Nb2O3 (space group No. 148) by r2SCAN => pressure coefficient of the band gap dE_g/dP 8.9 meV/GPa, computed band-gap deformation potential dE_g/d ln V -1.38 eV, computed dE_g^dir/d ln V 0.13 eV, bulk modulus B 155 GPa
BF10PSr (space group No. 189) by r2SCAN => pressure coefficient of the band gap dE_g/dP 85.5 meV/GPa, computed band-gap deformation potential dE_g/d ln V -4.02 eV, computed dE_g^dir/d ln V -4.02 eV, bulk modulus B 47.0 GPa